LDA run on MgRa2Sb2 [Ibam], neutral Sb self-interstitial, 30 atoms per supercell (remark: doubtful: the moment doesn't fit the electron count, so bands are partly filled on this k-mesh) finished: total spin moment ms of the cell = 0.668 μ_B, highest spin moment of any atom = 0.103 μ_B
GGA-PBEsol run on Mo4Nb(100) slab [I4/m], 3.5-Å-thick slab finished: work function φ = 4.35 eV
HSEsol run on Nb2Ti4CN5(100) slab [C2/m], 9.1-Å-thick slab (remark: doubtful: it includes the strain energy of another functional's geometry) finished: E_surf = 2.82 J m⁻²
HSE run on Pd4LaGe2(001) slab [P4_2/mnm], 5.9-Å-thick slab finished: work function φ = 3.65 eV
PBEsol+DMFT run on GaMoO3 [C2/c] (remark: not the ground state) finished: theoretical energy band gap = 1.95 eV
r²SCAN run on WCl2Br2 [Immm], neutral Br vacancy (site 1 of 2), 30-atom cell (remark: doubtful) finished: total spin moment ms of the cell = 0.997 μ_B, highest spin moment of any atom = 0.192 μ_B
r²SCAN run on Ti2HfMg3N6 [C2/m] finished: lattice parameter along the a axis = 5.317 Å, cell parameter along the b axis = 9.214 Å, unit-cell edge length c = 5.332 Å
r²SCAN run on Mg2AsP7 [P1] finished: optical absorption threshold at 10 per micron = 2.389 eV, power reflection coefficient at 589 nm = 32.20 %, refractive index n (λ = 589 nm) = 3.596, extinction coefficient κ (λ = 589 nm) = 0.307, refractive index n (λ = 193 nm) = 2.110, extinction coefficient κ (λ = 193 nm) = 2.674
GGA-PBEsol run on SrCa5SeTe5 [Cm] finished: formation energy from the elements = -1.71 eV atom⁻¹
LDA run on Be2Ru [P63/mmc], (10-10) surface, 11.2 Å film (remark: doubtful: it includes the strain energy of another functional's geometry) finished: E_surf = 3.29 J m⁻²
GGA-PBEsol run on SrO2 [Cmcm], In-on-Sr substitution, on 1 of 12 sublattice sites finished: total spin moment ms of the cell = 1 μ_B, highest spin moment of any atom = 0.226 μ_B
GGA-PBEsol run on double perovskite YBa2SbO6 [Fm-3m], Er-on-Y substitution, on 1 of 4 sublattice sites finished: substitution energy = 0.90 eV
r²SCAN run on PtIrMo6 [Pm-3], neutral vacancy on the Ir sublattice, 32 atoms per supercell finished: DOS within ~0.4 eV of EF = 0.960 states/eV per atom
HSE run on Na3Rb2Br5(010) slab [C2/m], 8.9-Å-thick slab finished: E_surf = 0.21 J m⁻²
GAM run on MAX-phase GaTi2N, Cd-on-Ga substitution, on 1 of 8 sublattice sites finished: DOS within ~0.4 eV of EF = 0.461 states/eV per atom
r²SCAN run on BiAlTe3 [P21/m], (001) surface, 21.4 Å film finished: E_surf = 0.31 J m⁻²